Computed values

r2SCAN+rVV10 gives a single Bi adatom on clean ZrN(100) (remark: the program warned about an electronic state) a shortest adatom–N bond length at the global-minimum site of 2.29 Å, an adsorption height at the most stable site, measured from the clean surface's topmost atom of 2.13 Å, a Bader charge at the preferred adsorption site of -0.49 e and an unsigned Hirshfeld spin moment of the adatom in its ground-state adsorption site of 0.00 Bohr magnetons.